Calculated properties

[hybrid DFT (HSE06)] α-aluminum(III) oxide (space group No. 167), Re dopant on an Al site (Re_Al), charge +1, spin 3/2, about C3 symmetry, nucleus: Al with 6 O at 1.85 to 1.98 Å, 3.53 Å from the atom with the most spin, mean of 3 alike (remark: the sign means little, as η is near 1): quadrupole coupling eQVzz/h of ²⁷Al = -1.44 MHz, field-gradient asymmetry η = 0.94
[r²SCAN on HSE06 geometries] AlN (aluminium nitride), vacancy–Si complex (V_Al–Si_Al), charge -1, spin 1/2, about C1 symmetry, nucleus: Al with 4 N at 1.89 to 1.90 Å, 4.62 Å from the atom with the most spin: quadrupole coupling eQVzz/h of ²⁷Al = 1.69 MHz, net spin on the atom (in its Voronoi cell) = 0.004 electrons